crystal	symmetry	case	functional	remark	spin polarization near E<sub>F</sub> [%]
CoSb<sub>2</sub>Te<sub>4</sub>	-	freestanding sheet	DFT-PBE	doubtful	68.19
SrVSb2	I4/mmm	on the lattice of SrVBi2	DFT-PBE	doubtful	58.42